Calculated properties

Formula	Symmetry	Case	Functional	Remark	Substitution energy E_sub [eV]
Cu2B2S3Se	C2	P substituting for S (site 2 of 2), 1 in 12	LDA	doubtful: it includes the strain energy of another functional's geometry	1.30
Mg₄Pt₂InAl	P6̄m2, #187	zinc substituting for indium, 1 of 4 replaced	r2SCAN+SOC	-	-0.02
RuIr₂NiAl₄	P4mm, #99	platinum substituting for iridium (14-fold site), 1 of 8 replaced	r²SCAN	-	0.29
MgZn₃Te₄	Amm2, #38	copper substituting for zinc (site 2 of 2), 1 of 12 replaced	PET-OMat-S (machine-learned potential)	-	0.89
Al₂NP	Pmc2₁, #26	arsenic substituting for nitrogen, 1 of 16 replaced	r²SCAN	doubtful	2.29
Ti₄Cu₂O	Fd3̄m, #227	zirconium substituting for titanium (6-fold site), 1 of 16 replaced	GGA-PBEsol	-	0.47
Hg₅Zn₂Se₂Te₅	Cm, #8	indium substituting for mercury (site 5 of 5), 1 of 15 replaced	GGA-PBEsol	doubtful	0.04
W₄MoS₁₀	R3m, #160	iodine substituting for sulfur (site 5 of 10), 1 of 30 replaced	HSE06+D3(BJ)	doubtful: it includes the strain energy of another functional's geometry	2.25
Pd₁₃Cu₃	Amm2, #38	platinum substituting for palladium (site 3 of 7), 1 of 26 replaced	GGA-PBEsol	-	-0.14
Hf3Ti2C5	C2/m	Ag substituting for Ti, 1 in 6	GGA-PBEsol	-	6.97
Ca₂Au₄AgAl₃	C222, #21	indium substituting for aluminum (5-fold site), 1 of 9 replaced	r²SCAN	-	0.47
ZrTi₂C₃	I4/mmm, #139	boron substituting for carbon (next to 2 Ti and 4 Zr), 1 of 15 replaced	LDA	doubtful: it includes the strain energy of another functional's geometry	1.20
In₆GaAs₇	Cm, #8	tellurium substituting for arsenic (site 3 of 7), 1 of 21 replaced	LDA	doubtful: it includes the strain energy of another functional's geometry	0.25
CrPd₆Zn	Pmmm, #47	nickel substituting for palladium (next to 2 Cr, 8 Pd and 2 Zn), 1 of 24 replaced	BEEF-vdW	doubtful: it includes the strain energy of another functional's geometry	0.33
CdI2-type PdTe₂	-	phosphorus substituting for tellurium, 1 of 18 replaced	GGA-PBEsol	-	0.80
WSTe	-	In substituting for W (6-fold site) in a sheet, 1 in 12	MACE-MPA-0 (machine-learned potential)	-	1.36